Computed values

Formula & Symmetry & Functional & SC transition temperature (mu star = 0.10) [K] & SC transition temperature (mu star = 0.16) [K] \\
\hline
Ba1 Ga1 Ni2 & R-3m, no. 166 & r2SCAN & 0.00 & 0.00 \\
Au1 Hf1 Pd1 Pt1 & I-4m2, no. 119 & r2SCAN & 0.00 & 0.00 \\